Calculated properties

With DFT (LDA), we obtain for Ta3VO10 (space group Pm) a mean V-site bond distance (CN = 5) of 1.789 angstrom.